DFT results

intermetallic Ta8Ir in I4/mmm, No. 139; r2SCAN meta-GGA; shear modulus 67.1 GPa; Young's modulus 183 GPa; Poisson ratio 0.36; density 17.3 g/cm³; hydrostatic bulk modulus 222 GPa; universal anisotropy index 0.09
Sr2MgPt4Sn3 in P-4m2, 119Sn Mössbauer spectrum; r2SCAN meta-GGA; mean isomer shift against CaSnO3 or SnO2 1.64 mm/s